Calculated properties

Compound & Space group & System & Functional & Remark & Result \\
\hline
Mn2AlB2 MAB phase & Cmmm & +1% uniaxial strain along [100] & r²SCAN & - & maximum first-shell bond length around manganese 2.152 Å; average transverse strain -0.330 % \\
MnCr2 & Cmcm & biaxial ε_∥ = +0.8%, (010) plane & r²SCAN & - & maximum first-shell bond length around manganese 2.830 Å; strain perpendicular to the (010) plane -0.674 % \\
AlMn3V2 & Cmmm & [100] axis strained uniaxially by +0.8% & r²SCAN & doubtful & maximum first-shell bond length around manganese 3.043 Å; average transverse strain -0.095 % \\
MoMnTa8 & P-1 & under 7.5 GPa pressure & r²SCAN & - & maximum first-shell bond length around manganese 2.689 Å; volume change -3.275 % \\